r2SCAN with HSE06 band edges run on Ga2 In1 N3 [Cmc2_1, #36], N self-interstitial, equilibrated with the crystal's decomposition phases (remark: further charges may be stable) finished: formation energy with Fermi level at valence band top (charge +3) = 1.79 eV
r2SCAN with HSE06 band edges run on TiO2-II [Pbcn], Nb on Ti's site, in the growth that favours it most (remark: further charges may be stable) finished: formation energy with Fermi level at valence band top (charge +1) = -3.36 eV